Within HSE06 + Boltzmann transport with a constant mean free path, PtBi2 (No. 61) (crystal structure from r²SCAN, cell edges a, b, c in order of increasing length) (remark: the same calculation in r2SCAN missed its lab check; without dispersion, so weakly bound layers or chains may lie too far apart) is found to have a weak-field ordinary Hall coefficient at 295 K with the magnetic field along the a axis of -4.16 ×10⁻¹⁰ m³/C, an ordinary low-field Hall coefficient RH for B ∥ b at 295 K (negative for electrons) of -10.1 ×10⁻¹⁰ m³/C, an ordinary weak-field Hall coefficient at 295 K with the field along the c axis (negative for electron-like carriers) of -9.02 ×10⁻¹⁰ m³/C and a direction-averaged initial slope dρ_H/dB of the ordinary Hall resistivity at 295 K (negative if electron-like) of -7.77 ×10⁻¹⁰ m³/C.
Within HSE06 + Boltzmann transport with a constant relaxation time, B27-TiB (r²SCAN geometry, b < c < a setting) (remark: the same calculation in r2SCAN missed its lab check on Hall coefficients for a constant mean free path; so anisotropic that a polycrystal's value can lie far from the mean) is found to have a weak-field ordinary Hall coefficient at 295 K with the magnetic field along the a axis of 0.277 ×10⁻¹⁰ m³/C, an ordinary low-field Hall coefficient RH for B ∥ b at 295 K (negative for electrons) of 2.20 ×10⁻¹⁰ m³/C, an ordinary weak-field Hall coefficient at 295 K with the field along the c axis (negative for electron-like carriers) of 0.525 ×10⁻¹⁰ m³/C and a direction-averaged initial slope dρ_H/dB of the ordinary Hall resistivity at 295 K (negative if electron-like) of 1.00 ×10⁻¹⁰ m³/C.
NaAuGe (Imm2) (r2SCAN structure, axes a < b < c) was studied in r2SCAN + Boltzmann transport with a constant mean free path (remark: this method missed its lab check; so anisotropic that a polycrystal's value can lie far from the mean), where its weak-field ordinary Hall coefficient at 295 K with the magnetic field along the a axis equals 1.96 ×10⁻¹⁰ m³/C, its ordinary low-field Hall coefficient RH for B ∥ b at 295 K (negative for electrons) equals 2.23 ×10⁻¹⁰ m³/C, its ordinary weak-field Hall coefficient at 295 K with the field along the c axis (negative for electron-like carriers) equals 4.33 ×10⁻¹⁰ m³/C and its direction-averaged initial slope dρ_H/dB of the ordinary Hall resistivity at 295 K (negative if electron-like) equals 2.84 ×10⁻¹⁰ m³/C.
Within HSE06 + Boltzmann transport with a constant mean free path, Pd5Pb3 (No. 15) (r²SCAN geometry, cell setting with c < b < a) (remark: the same calculation in r2SCAN missed its lab check) is found to have a direction-averaged initial slope dρ_H/dB of the ordinary Hall resistivity at 295 K (negative if electron-like) of -0.349 ×10⁻¹⁰ m³/C.
Within r2SCAN with spin–orbit coupling + Boltzmann transport with a constant relaxation time, KCu2Se2 (No. 139) (r2SCAN-relaxed structure) (remark: the same calculation in r2SCAN missed its lab check on Hall coefficients for a constant mean free path; so anisotropic that a polycrystal's value can lie far from the mean) is found to have a weak-field ordinary Hall coefficient at 295 K with the magnetic field along the a axis of 3.92 ×10⁻¹⁰ m³/C, an ordinary weak-field Hall coefficient at 295 K with the field along the c axis (negative for electron-like carriers) of 2.89 ×10⁻¹⁰ m³/C and a direction-averaged initial slope dρ_H/dB of the ordinary Hall resistivity at 295 K (negative if electron-like) of 3.58 ×10⁻¹⁰ m³/C.
Mg4Ir7As6 (Im-3m) (r2SCAN structure) was studied in r2SCAN with spin–orbit coupling + Boltzmann transport with a constant mean free path (remark: the same calculation in r2SCAN missed its lab check), where its ordinary low-field Hall coefficient RH at 295 K (negative for electrons) equals 3.76 ×10⁻¹⁰ m³/C.
Within PBEsol + Boltzmann transport with a constant relaxation time, h-ZrRuP (No. 189) (r2SCAN-relaxed structure) (remark: the same calculation in r2SCAN missed its lab check on Hall coefficients for a constant mean free path; a component's sign depends on the scattering that is assumed; so anisotropic that a polycrystal's value can lie far from the mean) is found to have a weak-field ordinary Hall coefficient at 295 K with the magnetic field along the a axis of 0.253 ×10⁻¹⁰ m³/C, an ordinary weak-field Hall coefficient at 295 K with the field along the c axis (negative for electron-like carriers) of 19.3 ×10⁻¹⁰ m³/C and a direction-averaged initial slope dρ_H/dB of the ordinary Hall resistivity at 295 K (negative if electron-like) of 6.59 ×10⁻¹⁰ m³/C.
Within PBEsol + Boltzmann transport with a constant relaxation time, NbIr (Pmma) (r2SCAN structure, axes b < c < a) (remark: the same calculation in r2SCAN missed its lab check on Hall coefficients for a constant mean free path) is found to have a weak-field ordinary Hall coefficient at 295 K with the magnetic field along the a axis of 1.28 ×10⁻¹⁰ m³/C, an ordinary low-field Hall coefficient RH for B ∥ b at 295 K (negative for electrons) of 1.74 ×10⁻¹⁰ m³/C, an ordinary weak-field Hall coefficient at 295 K with the field along the c axis (negative for electron-like carriers) of 0.832 ×10⁻¹⁰ m³/C and a direction-averaged initial slope dρ_H/dB of the ordinary Hall resistivity at 295 K (negative if electron-like) of 1.28 ×10⁻¹⁰ m³/C.
K2SrIn7 (No. 63) (crystal structure from r²SCAN, cell edges a, b, c in order of increasing length) was studied in r2SCAN with spin–orbit coupling + Boltzmann transport with a constant mean free path (remark: the same calculation in r2SCAN missed its lab check), where its weak-field ordinary Hall coefficient at 295 K with the magnetic field along the a axis equals -6.55 ×10⁻¹⁰ m³/C, its ordinary low-field Hall coefficient RH for B ∥ b at 295 K (negative for electrons) equals 15.0 ×10⁻¹⁰ m³/C, its ordinary weak-field Hall coefficient at 295 K with the field along the c axis (negative for electron-like carriers) equals 12.7 ×10⁻¹⁰ m³/C and its direction-averaged initial slope dρ_H/dB of the ordinary Hall resistivity at 295 K (negative if electron-like) equals 7.02 ×10⁻¹⁰ m³/C.
Within r2SCAN + Boltzmann transport with a constant relaxation time, T′-La2PdO4 (No. 139) (r2SCAN-relaxed structure) (remark: this method missed its lab check on Hall coefficients for a constant mean free path; it has a gap, or nearly one, in some functional, so may be no metal; the mean Hall coefficient's sign depends on the scattering that is assumed; may not be converged; so anisotropic that a polycrystal's value can lie far from the mean; numerically unsure, as it hardly conducts in one direction) is found to have a weak-field ordinary Hall coefficient at 295 K with the magnetic field along the a axis of 3.63 ×10⁻¹⁰ m³/C, an ordinary weak-field Hall coefficient at 295 K with the field along the c axis (negative for electron-like carriers) of -34.2 ×10⁻¹⁰ m³/C and a direction-averaged initial slope dρ_H/dB of the ordinary Hall resistivity at 295 K (negative if electron-like) of -8.98 ×10⁻¹⁰ m³/C.
Mg2Ir5GaB2 (No. 127) (r2SCAN-relaxed structure) was studied in PBEsol + Boltzmann transport with a constant relaxation time (remark: the same calculation in r2SCAN missed its lab check on Hall coefficients for a constant mean free path), where its weak-field ordinary Hall coefficient at 295 K with the magnetic field along the a axis equals 2.65 ×10⁻¹⁰ m³/C, its ordinary weak-field Hall coefficient at 295 K with the field along the c axis (negative for electron-like carriers) equals 3.97 ×10⁻¹⁰ m³/C and its direction-averaged initial slope dρ_H/dB of the ordinary Hall resistivity at 295 K (negative if electron-like) equals 3.09 ×10⁻¹⁰ m³/C.
Within r2SCAN with spin–orbit coupling + Boltzmann transport with a constant relaxation time, La4B2CI5 (No. 12) (r²SCAN geometry, b < c < a setting) (remark: the same calculation in r2SCAN missed its lab check on Hall coefficients for a constant mean free path; without dispersion, so weakly bound layers or chains may lie too far apart; a component's sign depends on the scattering that is assumed; so anisotropic that a polycrystal's value can lie far from the mean; numerically unsure, as it hardly conducts in one direction) is found to have a direction-averaged initial slope dρ_H/dB of the ordinary Hall resistivity at 295 K (negative if electron-like) of -379 ×10⁻¹⁰ m³/C.
Lu5Au2Te2 (No. 64) (r²SCAN geometry, b < c < a setting) was studied in r2SCAN with spin–orbit coupling + Boltzmann transport with a constant relaxation time (remark: the same calculation in r2SCAN missed its lab check on Hall coefficients for a constant mean free path; without dispersion, so weakly bound layers or chains may lie too far apart; so anisotropic that a polycrystal's value can lie far from the mean), where its weak-field ordinary Hall coefficient at 295 K with the magnetic field along the a axis equals 2.41 ×10⁻¹⁰ m³/C, its ordinary low-field Hall coefficient RH for B ∥ b at 295 K (negative for electrons) equals -35.4 ×10⁻¹⁰ m³/C, its ordinary weak-field Hall coefficient at 295 K with the field along the c axis (negative for electron-like carriers) equals 4.85 ×10⁻¹⁰ m³/C and its direction-averaged initial slope dρ_H/dB of the ordinary Hall resistivity at 295 K (negative if electron-like) equals -9.40 ×10⁻¹⁰ m³/C.
Mg3Hg (R32) (r2SCAN structure) was studied in r2SCAN with spin–orbit coupling + Boltzmann transport with a constant mean free path (remark: the same calculation in r2SCAN missed its lab check; the mean Hall coefficient's sign depends on the scattering that is assumed), where its weak-field ordinary Hall coefficient at 295 K with the magnetic field along the a axis equals -1.24 ×10⁻¹⁰ m³/C, its ordinary weak-field Hall coefficient at 295 K with the field along the c axis (negative for electron-like carriers) equals -0.116 ×10⁻¹⁰ m³/C and its direction-averaged initial slope dρ_H/dB of the ordinary Hall resistivity at 295 K (negative if electron-like) equals -0.868 ×10⁻¹⁰ m³/C.
KHg2 (No. 74) (crystal structure from r²SCAN, cell edges a, b, c in order of increasing length) was studied in HSE06 + Boltzmann transport with a constant relaxation time (remark: the same calculation in r2SCAN missed its lab check on Hall coefficients for a constant mean free path), where its weak-field ordinary Hall coefficient at 295 K with the magnetic field along the a axis equals -3.70 ×10⁻¹⁰ m³/C, its ordinary low-field Hall coefficient RH for B ∥ b at 295 K (negative for electrons) equals -0.484 ×10⁻¹⁰ m³/C, its ordinary weak-field Hall coefficient at 295 K with the field along the c axis (negative for electron-like carriers) equals -1.95 ×10⁻¹⁰ m³/C and its direction-averaged initial slope dρ_H/dB of the ordinary Hall resistivity at 295 K (negative if electron-like) equals -2.04 ×10⁻¹⁰ m³/C.
Within r2SCAN with spin–orbit coupling + Boltzmann transport with a constant mean free path, OsO2 (No. 205) (r2SCAN-relaxed structure) (remark: the same calculation in r2SCAN missed its lab check) is found to have an ordinary low-field Hall coefficient RH at 295 K (negative for electrons) of 8.69 ×10⁻¹⁰ m³/C.
SrZn2 (No. 74) (r2SCAN-relaxed structure, a < c < b) was studied in LAK + Boltzmann transport with a constant relaxation time (remark: the same calculation in r2SCAN missed its lab check on Hall coefficients for a constant mean free path; a component's sign depends on the scattering that is assumed), where its weak-field ordinary Hall coefficient at 295 K with the magnetic field along the a axis equals -3.43 ×10⁻¹⁰ m³/C, its ordinary low-field Hall coefficient RH for B ∥ b at 295 K (negative for electrons) equals 4.91 ×10⁻¹⁰ m³/C, its ordinary weak-field Hall coefficient at 295 K with the field along the c axis (negative for electron-like carriers) equals 4.50 ×10⁻¹⁰ m³/C and its direction-averaged initial slope dρ_H/dB of the ordinary Hall resistivity at 295 K (negative if electron-like) equals 1.99 ×10⁻¹⁰ m³/C.
TlBi2 (No. 191) (r2SCAN-relaxed structure) was studied in HSE06 + Boltzmann transport with a constant mean free path (remark: the same calculation in r2SCAN missed its lab check; without dispersion, so weakly bound layers or chains may lie too far apart; the lattice has imaginary phonons at 295 K in one or more functionals; a component's sign depends on the scattering that is assumed), where its weak-field ordinary Hall coefficient at 295 K with the magnetic field along the a axis equals -0.830 ×10⁻¹⁰ m³/C, its ordinary weak-field Hall coefficient at 295 K with the field along the c axis (negative for electron-like carriers) equals -3.83 ×10⁻¹⁰ m³/C and its direction-averaged initial slope dρ_H/dB of the ordinary Hall resistivity at 295 K (negative if electron-like) equals -1.83 ×10⁻¹⁰ m³/C.
Within HSE06 + Boltzmann transport with a constant mean free path, YCd3 (No. 225) (r2SCAN-relaxed structure) (remark: the same calculation in r2SCAN missed its lab check) is found to have an ordinary low-field Hall coefficient RH at 295 K (negative for electrons) of -4.23 ×10⁻¹⁰ m³/C.
rock-salt SnAs (No. 225) (r2SCAN-relaxed structure) was studied in PBEsol + Boltzmann transport with a constant mean free path (remark: the same calculation in r2SCAN missed its lab check), where its ordinary low-field Hall coefficient RH at 295 K (negative for electrons) equals -2.53 ×10⁻¹⁰ m³/C.
Within r2SCAN + Boltzmann transport with a constant mean free path, rock-salt ZrC (No. 225) (r2SCAN-relaxed structure) (remark: this method missed its lab check; the mean Hall coefficient's sign depends on the scattering that is assumed) is found to have an ordinary low-field Hall coefficient RH at 295 K (negative for electrons) of -6.96 ×10⁻¹⁰ m³/C.
Within r2SCAN with spin–orbit coupling + Boltzmann transport with a constant mean free path, Zr2Cu (No. 139) (r2SCAN-relaxed structure) (remark: the same calculation in r2SCAN missed its lab check; the lattice has imaginary phonons at 295 K in one or more functionals; the mean Hall coefficient's sign depends on the scattering that is assumed) is found to have a weak-field ordinary Hall coefficient at 295 K with the magnetic field along the a axis of -3.42 ×10⁻¹⁰ m³/C, an ordinary weak-field Hall coefficient at 295 K with the field along the c axis (negative for electron-like carriers) of -2.75 ×10⁻¹⁰ m³/C and a direction-averaged initial slope dρ_H/dB of the ordinary Hall resistivity at 295 K (negative if electron-like) of -3.20 ×10⁻¹⁰ m³/C.
Ba (No. 63) (r2SCAN-relaxed structure, a < c < b) was studied in r2SCAN + Boltzmann transport with a constant relaxation time (remark: this method missed its lab check on Hall coefficients for a constant mean free path; the structure isn't fully relaxed; the lattice has imaginary phonons at 295 K in one or more functionals), where its weak-field ordinary Hall coefficient at 295 K with the magnetic field along the a axis equals 5.09 ×10⁻¹⁰ m³/C, its ordinary low-field Hall coefficient RH for B ∥ b at 295 K (negative for electrons) equals 7.28 ×10⁻¹⁰ m³/C, its ordinary weak-field Hall coefficient at 295 K with the field along the c axis (negative for electron-like carriers) equals 35.7 ×10⁻¹⁰ m³/C and its direction-averaged initial slope dρ_H/dB of the ordinary Hall resistivity at 295 K (negative if electron-like) equals 16.0 ×10⁻¹⁰ m³/C.
CaCd2 (No. 74) (crystal structure from r²SCAN, cell edges a, b, c in order of increasing length) was studied in HSE06 + Boltzmann transport with a constant mean free path (remark: the same calculation in r2SCAN missed its lab check; a component's sign depends on the scattering that is assumed), where its weak-field ordinary Hall coefficient at 295 K with the magnetic field along the a axis equals 0.694 ×10⁻¹⁰ m³/C, its ordinary low-field Hall coefficient RH for B ∥ b at 295 K (negative for electrons) equals 0.268 ×10⁻¹⁰ m³/C, its ordinary weak-field Hall coefficient at 295 K with the field along the c axis (negative for electron-like carriers) equals -0.406 ×10⁻¹⁰ m³/C and its direction-averaged initial slope dρ_H/dB of the ordinary Hall resistivity at 295 K (negative if electron-like) equals 0.185 ×10⁻¹⁰ m³/C.
NbIrSi (No. 62) (r²SCAN meta-GGA geometry, axes labelled c, a, b from longest to shortest) was studied in r2SCAN with spin–orbit coupling + Boltzmann transport with a constant mean free path (remark: the same calculation in r2SCAN missed its lab check; a component's sign depends on the scattering that is assumed), where its weak-field ordinary Hall coefficient at 295 K with the magnetic field along the a axis equals 6.57 ×10⁻¹⁰ m³/C, its ordinary low-field Hall coefficient RH for B ∥ b at 295 K (negative for electrons) equals -0.972 ×10⁻¹⁰ m³/C, its ordinary weak-field Hall coefficient at 295 K with the field along the c axis (negative for electron-like carriers) equals -17.8 ×10⁻¹⁰ m³/C and its direction-averaged initial slope dρ_H/dB of the ordinary Hall resistivity at 295 K (negative if electron-like) equals -4.07 ×10⁻¹⁰ m³/C.
KHg2-type SrAl2 (r2SCAN-relaxed structure, a < c < b) was studied in LAK + Boltzmann transport with a constant mean free path (remark: the same calculation in r2SCAN missed its lab check; a component's sign depends on the scattering that is assumed; so anisotropic that a polycrystal's value can lie far from the mean), where its weak-field ordinary Hall coefficient at 295 K with the magnetic field along the a axis equals -4.95 ×10⁻¹⁰ m³/C, its ordinary low-field Hall coefficient RH for B ∥ b at 295 K (negative for electrons) equals 21.5 ×10⁻¹⁰ m³/C, its ordinary weak-field Hall coefficient at 295 K with the field along the c axis (negative for electron-like carriers) equals 9.56 ×10⁻¹⁰ m³/C and its direction-averaged initial slope dρ_H/dB of the ordinary Hall resistivity at 295 K (negative if electron-like) equals 8.70 ×10⁻¹⁰ m³/C.
Within PBEsol + Boltzmann transport with electron-phonon scattering, D022 Al3Ti (remark: the same calculation in r2SCAN missed its lab check on Hall coefficients for a constant mean free path) is found to have a weak-field ordinary Hall coefficient at 295 K with the magnetic field along the a axis of 0.223 ×10⁻¹⁰ m³/C, an ordinary weak-field Hall coefficient at 295 K with the field along the c axis (negative for electron-like carriers) of 1.87 ×10⁻¹⁰ m³/C, a direction-averaged initial slope dρ_H/dB of the ordinary Hall resistivity at 295 K (negative if electron-like) of 0.771 ×10⁻¹⁰ m³/C and a Hall mobility μH limited by electron-phonon scattering (T = 295 K, from orientationally averaged quantities) of 7.9 cm²/Vs.
Within r2SCAN + Boltzmann transport with electron-phonon scattering, MgHg2 (No. 139) (remark: this method missed its lab check on Hall coefficients for a constant mean free path) is found to have a weak-field ordinary Hall coefficient at 295 K with the magnetic field along the a axis of -1.35 ×10⁻¹⁰ m³/C, an ordinary weak-field Hall coefficient at 295 K with the field along the c axis (negative for electron-like carriers) of -1.90 ×10⁻¹⁰ m³/C, a direction-averaged initial slope dρ_H/dB of the ordinary Hall resistivity at 295 K (negative if electron-like) of -1.53 ×10⁻¹⁰ m³/C and a Hall mobility μH limited by electron-phonon scattering (T = 295 K, from orientationally averaged quantities) of 9.8 cm²/Vs.
Within LAK + Boltzmann transport with a constant mean free path, Heusler LiPd2Ge (No. 225) (r2SCAN-relaxed structure) (remark: the same calculation in r2SCAN missed its lab check; the lattice has imaginary phonons at 295 K in one or more functionals) is found to have an ordinary low-field Hall coefficient RH at 295 K (negative for electrons) of 0.035 ×10⁻¹⁰ m³/C.
Within LAK + Boltzmann transport with a constant relaxation time, Chevrel-phase AgMo6Se8 (r2SCAN-relaxed structure) (remark: the same calculation in r2SCAN missed its lab check on Hall coefficients for a constant mean free path) is found to have a weak-field ordinary Hall coefficient at 295 K with the magnetic field along the a axis of -5.04 ×10⁻¹⁰ m³/C, an ordinary weak-field Hall coefficient at 295 K with the field along the c axis (negative for electron-like carriers) of -3.58 ×10⁻¹⁰ m³/C and a direction-averaged initial slope dρ_H/dB of the ordinary Hall resistivity at 295 K (negative if electron-like) of -4.55 ×10⁻¹⁰ m³/C.
Within HSE06 + Boltzmann transport with a constant relaxation time, NaCl-type LuS (r2SCAN-relaxed structure) (remark: the same calculation in r2SCAN missed its lab check on Hall coefficients for a constant mean free path) is found to have an ordinary low-field Hall coefficient RH at 295 K (negative for electrons) of -1.98 ×10⁻¹⁰ m³/C.
Within r2SCAN with spin–orbit coupling + Boltzmann transport with a constant relaxation time, La2CuGe6 (No. 38) (r²SCAN meta-GGA geometry, axes labelled c, a, b from longest to shortest) (remark: the same calculation in r2SCAN missed its lab check on Hall coefficients for a constant mean free path; so anisotropic that a polycrystal's value can lie far from the mean) is found to have a weak-field ordinary Hall coefficient at 295 K with the magnetic field along the a axis of 4.19 ×10⁻¹⁰ m³/C, an ordinary low-field Hall coefficient RH for B ∥ b at 295 K (negative for electrons) of 11.5 ×10⁻¹⁰ m³/C, an ordinary weak-field Hall coefficient at 295 K with the field along the c axis (negative for electron-like carriers) of 2.80 ×10⁻¹⁰ m³/C and a direction-averaged initial slope dρ_H/dB of the ordinary Hall resistivity at 295 K (negative if electron-like) of 6.18 ×10⁻¹⁰ m³/C.